compound, space group, case, method, result
Cd₃SSeTe, P3m1, -, PBE, theoretical density 5.212 g cm⁻³; mean nearest-neighbour distance 2.656 Å; lattice constant a 4.418 Å; mean bond length between the Cd site and its 4 nearest neighbours 2.712 Å
VSnS₂Se₂, P3m1, +1.6% isotropic strain within the (0001) plane, PBE+D3(BJ), magnetization M 0.18 μ_B/atom